DFT results

reactant-side complex (gas-phase insertion, GaF₃ + SiCl₂ → Ga(SiCl₂F)F₂), singlet spin state by ωB97X-D3(BJ) → S − S(separated reactants) at 298 K and 1 bar -151.1 J/(mol K), Ga–Cl bond length (additional bond between the reactants) 2.21 Å, Mayer bond order (MBO) of the additional Ga–Cl bond linking the reactants 0.79, net Hirshfeld charge on the first reactant moiety -0.09 e
(O₂)_i in a-GaZnO (Ga:Zn = 1:2), void-adjacent site whose q = 0 configuration is triplet O₂ with neither O metal-bound by HISS (remark: a learned potential made the glass; not checked against measurements, and a related check on crystals missed; one site in one model; includes a lasting rearrangement of the glass) → (0/-) thermodynamic transition level below the conduction band edge 0.91 eV, (-/2-) thermodynamic transition level below the conduction band edge 1.20 eV
a single Ru adatom at a B step (with a triangular microfacet), with Bi in every third site of its edge, of Ru(0001) by GGA-PBEsol (remark: the adatom is metastable, as it's lower once it enters or rearranges the surface; functionals disagree on its spin; the added element's arrangement is assumed) → nearest-neighbor Ru distance at the step foot 2.45 Å, adatom Bader charge at the step's foot -0.06 e, magnitude of the Hirshfeld spin moment at the step's foot 0.00 μ_B
amorphous WO₃, OH coverage 4.1 nm⁻² (native WOx model), reaction [C2H3O2]* + Hf(NMe2)4 → NMe2* + [C2H3O2]Hf(NMe2)3 (Hf(NMe2)4 = tetrakis(dimethylamido)hafnium) at a full inhibitor layer of acetic acid (bound by AcOH + OH* → C2H3O2* + H2O; 3.4 per nm²), 1.46 nm² periodic slab, gas held at 10 Pa by transition-state theory on HSE06-D3(BJ)//r2SCAN+rVV10 (remark: not checked against measurements; from a constrained structure, not a true saddle; its electronic state is in doubt; may be too low, as electrons probably enter the slab's coarsely sampled conduction band; one patch of a glass that a learned potential made; with estimated vibrations) → log10(net TOF / s⁻¹) at 150 °C, without competing reactions -13.7, log10(net TOF / s⁻¹) at 250 °C, without competing reactions -12.2, log10(net TOF / s⁻¹) at 350 °C, without competing reactions -11.1
the reaction Ti(CH3CH(CH3)O)4(g) + 3 Al(C2H5)3(g) → Al3Ti(s) + 4 CH3C(CH3)O(g) + 9 C2H4(g) + 13/2 H2(g) by r2SCAN+rVV10//rev-vdW-DF2 (remark: this method missed its lab check, putting depositions too far uphill) → electronic reaction energy ΔE_r 14.99 eV, thermodynamic driving force as ΔG of reaction at 200 °C, each gas at 1 bar 2.97 eV, thermodynamic driving force as ΔG of reaction at 300 °C, each gas at 1 bar 0.88 eV, thermodynamic driving force as ΔG of reaction at 400 °C, each gas at 1 bar -1.21 eV
C (Fd-3m), O on C's site next to a vacancy of C, charge -1, spin 3/2, about Cs symmetry, nucleus: C with 4 C at 1.53 to 1.55 Å, 6.6 Å from the atom with the most spin by r2SCAN on HSE06 geometries (remark: the ground state is unsure; in a test radical the isotropic part was over 25% off the all-electron value) → A_iso(¹³C) 11.1 MHz, axial component b of the carbon-13 hyperfine tensor (A∥ = a + 2b) 1.34 MHz
the gas-phase abstraction Co(tmeda)Cl2 + CH3 → Co(CH3N(CH3)CH2CHN(CH3)CH3)Cl2 + CH4, tmeda: tetramethylethylenediamine by ωB97X-D3(BJ) (remark: spin-contaminated) → entropy of activation along the spin-triplet route from free reactants at 298 K (1 bar standard state) -137.2 J/(mol K), ΔE_ZPE (triplet TS minus separated reactants) -3.6 kJ mol⁻¹
α-quartz SiO₂, Cu–B complex (Cuᵢ–B_Si), charge +1, C1 symmetry, local vibrational mode: the 2nd highest of 3, mostly of atoms other than the defect's B, in a phonon gap by r2SCAN meta-GGA (remark: its lab check passed, but had no case like this) → ¹¹B→¹⁰B isotope shift of the harmonic frequency for the defect's B atom 3.8 cm-1